GGA-PBEsol run on pyrite N₂Pt, -1.5% biaxial strain in the (111) plane, other dimensions held finished: calculated band gap = 1.78 eV
GFN1-xTB (tight binding) run on PtS (F-43m) finished: calculated band gap = 0.00 eV [experiment: PtS (tetragonal, B17, P42/mmc): optical gap = 0.8 eV (polycrystal)]
OFR2 run on monoclinic GeNb₄Pd₄Si₃ (#6) finished: calculated band gap = 0.00 eV
HSE run on Sr3Ni (P6322) finished: calculated band gap = 0.00 eV